Simulation summary

| Crystal | Symmetry | Case | Method | Remark | Result |
|---|---|---|---|---|---|
| Pt4Si3Ge | R3m | - | PET-OMAD-S (machine-learned potential) | - | volume 15.1 Å³ per atom |
| Rb2CuBi | Cmcm, orthorhombic | - | PBEsol | - | mean electron mass 0.18 electron masses |
| Ir2ZnAl | P4/mmm | - | r²SCAN | - | energy of formation -0.68 eV per atom |
| Zn2PtAg | Pmmm, orthorhombic | - | PBEsol | - | Poisson's ratio (Hill average) 0.365; longitudinal speed of sound in a polycrystal 4.090 km/s; transverse speed of sound in a polycrystal 1.886 km/s; elastic Debye temperature 258.9 K |
| Rb2Pt3Se4 | Fmmm | - | PET-OMat-S (machine-learned potential) | - | energy of formation -0.68 eV per atom |
| Ni5SiAs | P4/mmm, tetragonal | - | PET-OMat-S (machine-learned potential) | - | bulk modulus 182 GPa |
| Ir2PdGa3 | P4/mmm, tetragonal | under +4.5% shear between [100] and [001] | r²SCAN | - | calculated band gap 0.00 eV |
| ZrPtIn | P-62m | - | HSEsol | - | lowest optical phonon at the zone centre (negative if imaginary) 77.04 cm⁻¹ |
| Mn4Fe2AlPb | I4/mmm | - | PBEsol | doubtful | net moment 1.55 μB per atom |
| TiVBr6 | P-31m, trigonal | - | r2SCAN+D3(BJ) | - | highest zone-centre vibration of the computed cell 310.6 cm⁻¹; largest spin moment on one atom 2.341 μB |
| Sn7Se5Te2 | R-3m, rhombohedral | - | PET-MAD-S 1.6 (machine-learned potential) | - | bulk modulus 45 GPa |
| ScTiMn4 | F-43m, cubic | -3% (111) biaxial strain | WC | - | density of states within about 0.2 eV of the Fermi level 1.162 states/eV per atom; spin polarisation near the Fermi level 25.66 %; largest spin moment on one atom 0.973 μB |
| Ba2Ca4Se5S | C2, monoclinic | - | GW (G0W0 from r2SCAN) | - | calculated band gap 3.65 eV |
| ordered Si0.5Ge0.25Sn0.25 | P3m1, trigonal | -1% (10-10) biaxial strain | WC | - | volume 24.1 Å³ per atom |
| Ge9C | R3m, rhombohedral | [0001] axis strained uniaxially by +1.6% | r²SCAN | without LO-TO splitting | top optical phonon 622 cm⁻¹ |
| Ti3Si | Pm-3m, cubic | - | AM05 | - | volume 15.1 Å³ per atom |
| CsKO | R3m | - | LDA | - | calculated smallest direct gap 1.155 eV |
| AlRh2Ni | P4/mmm, tetragonal | - | rVV10 | - | calculated band gap 0.00 eV |
| Ca4SnN4 | P-1, triclinic | - | PBEsol | - | energy of formation -0.83 eV per atom |
| ordered MgIn0.5Ga0.5 | P4/mmm, tetragonal | - | r²SCAN | - | lattice constant a 3.161 Å; lattice constant c 8.259 Å; density 4.690 g/cm³; mean distance to the nearest neighbour 2.972 Å |
| GaAl4PSb4 | R3m, rhombohedral | +3% (0001) biaxial strain | PBEsol | - | energy relative to the unstrained cell 17.61 meV/atom; mean in-plane stress, positive in tension 3.304 GPa |
| BaIrGe | P4/nmm | -3% biaxial strain in the (001) plane | r²SCAN | without LO-TO splitting | top optical phonon 252 cm⁻¹ |
| MgLuScIn | F-43m | on the lattice of MgLaScIn | HSE06 | - | density of states within about 0.2 eV of the Fermi level 0.675 states/eV per atom; mean Fermi velocity 3.897 10⁵ m/s |
| CaRu2Ga3 | P6/mmm, hexagonal | - | PET-MAD-S 1.6 (machine-learned potential) | - | shear modulus (Hill average) 59.60 GPa; Young's modulus (Hill average) 152.7 GPa; elastic constant C11 155.0 GPa; elastic constant C12 66.90 GPa; elastic constant C13 96.47 GPa; elastic constant C33 275.1 GPa |
| Pt2CdGa2 | P-3m1, trigonal | - | HISS | without LO-TO splitting | top optical phonon 226 cm⁻¹ |
| ZrCo3Si2 | P6/mmm, hexagonal | - | PET-OMat-S (machine-learned potential) | - | volume 12.9 Å³ per atom |
| Ga4AlP2Sb3 | Cm, monoclinic | - | PBEsol | - | hole mass (harmonic mean over directions) 0.106 m_e |
| GaBr2I | P-1, triclinic | - | r2SCAN+D3(BJ) | - | calculated band gap 3.08 eV |
| In2B4As3Sb3 | P3m1, trigonal | - | LDA | - | energy of formation 0.30 eV per atom |
| BiSeCl | P63mc | - | vdW-DF-cx | - | energy of formation -0.79 eV per atom |
| MgCuAl | Imma | at 20 GPa | EAM (force field) | - | lowest optical phonon at the zone centre (negative if imaginary) 91.49 cm⁻¹ |
| WTiSiGe3 | Amm2, orthorhombic | - | PBEsol | - | density of states within about 0.2 eV of the Fermi level 0.375 states/eV per atom; shear modulus (Hill average) 129.8 GPa; Young's modulus (Hill average) 308.6 GPa; Drude plasma energy (mean over directions) 4.914 eV; resistivity times mean free path, ρλ (mean over directions) 13.37 10⁻¹⁶ Ω m²; Poisson's ratio (Hill average) 0.188 |